{"formula": "regular Al-O bond near the interface of Al2O3 on As-terminated In0.5Ga0.5As(001)", "case": "1.0 Å into the amorphous Al2O3 from interface 1, the upper As-terminated (001) face of In0.5Ga0.5As against Al2O3, total charge 0, reaction: Al-O + H2O → Al-OH + H-O", "xc": "HSE06", "remark": "one path at one site in one model; the bonds that change differ from those named; not checked against measurements", "Ea,rev [eV]": 2.69}
{"formula": "otherwise clean Si(001)-2×1 with rebonded SB steps", "case": "reaction H* + H* → H2(g) (recombinative desorption) at the two atoms of the upper terrace's last dimer (Si-H and Ge-H), 4.73 nm² cell", "xc": "RPBE//r2SCAN+rVV10", "remark": "r2SCAN+rVV10 missed its lab check on barriers; a structure isn't fully relaxed; its electronic state is in doubt; the steps were kept buckled, though a level form with spins is lower in some methods", "reverse barrier from the adsorbed products [eV]": 0.60}
{"formula": "HfO2/SiO2 bilayer on Si(110)", "case": "Si dangling bond (backed by three Si, a centre of the Pb family) near the interface, 0.7 Å into the Si from interface 1, the upper (110) face of Si against SiO2, total charge 0, reaction: Si• + H2 → Si-H + H", "xc": "r2SCAN", "remark": "one path at one site in one model; the end was held apart, and is no minimum; a doubtful saddle; no saddle lies above both ends; the same calculation in HSE06 missed its lab check", "Ea,rev [eV]": 0.00}
{"formula": "bare (10-10) facet of AlN", "case": "etch step *AlCl2 + Cl2(g) → *AlCl2-Cl + Cl (on 1 Al and 1 N) (Cl2 splitting its Cl-Cl bond; once the site has reacted with 2 Cl2), surface area of 0.93 nm² per cell", "xc": "r2SCAN+rVV10", "remark": "not checked against measurements; a barrierless path may exist; a higher saddle may lie on the way; a lower path may exist; other bonds change too; the product is barely a minimum; the product isn't quite the equation's; the saddle covers only a later part of the step; the saddle covers only part of the step", "reverse reaction barrier [eV]": 0.00}
{"formula": "Si(111), with one OH on each top Si atom", "case": "etch step (*Si)3Si(OH) + HBr(g) → (*Si)3SiBr + H2O(g) (HBr replacing OH), 1.15 nm² cell", "xc": "HSE06-D3(BJ)//r2SCAN+rVV10 with a ωB97M-V cluster correction", "remark": "r2SCAN+rVV10 missed its lab check on barriers; a higher saddle may lie on the way; the saddle covers only a later part of the step; the saddle covers only part of the step", "reverse barrier from the adsorbed products [eV]": 0.51}
{"formula": "O vacancy near the Al2O3/4H-SiC(0001) interface", "case": "0.8 Å into the amorphous Al2O3 from interface 1, the Si face, (0001), of 4H-SiC against Al2O3, total charge +1, reaction: H in the O vacancy → the vacancy + H on a nearby anion", "xc": "HSE06", "remark": "one path at one site in one model; the products have a lower arrangement; not checked against measurements", "Ea,rev [eV]": 0.16, "energy change of the reaction (products minus reactants) [eV]": 2.41}
{"formula": "bare Au(111)", "case": "reaction SiMe3(NMe2) → SiMe3* + NMe2* (dissociative adsorption), 1.16 nm² cell", "xc": "rev-vdW-DF2//r2SCAN+rVV10", "remark": "r2SCAN+rVV10 missed its lab check on barriers; a structure isn't fully relaxed", "Ea,rev [eV]": 0.50}
{"formula": "GaN(0001), with three F for every four top Ga atoms", "case": "etch step *GaF + HF(g) → *GaF-F + H (on 1 N) (HF splitting its H-F bond), at a site where one N atom starts bonded to Ga at 1.95, Ga at 1.95, Ga at 1.95, Ga at 1.97 Å, 1.05 nm² cell", "xc": "RPBE//r2SCAN+rVV10", "remark": "not checked against measurements; a higher saddle may lie on the way; a lower path may exist; the polar slab has an unscreened field; the saddle covers only a later part of the step; the saddle covers only part of the step", "reverse reaction barrier [eV]": 0.62}